compound, space group, functional, zz component of the La electric-field-gradient tensor in its principal axis system [×10²¹ V/m²], La quadrupolar asymmetry parameter ηQ, modulus of the lanthanum nuclear quadrupole coupling e²Qq/h [MHz], frequency of the uppermost La NQR line [MHz]
AuIn₃La, "I4mm, tetragonal", r2SCAN meta-GGA, 7.38, 0.00, 36.8, 7.88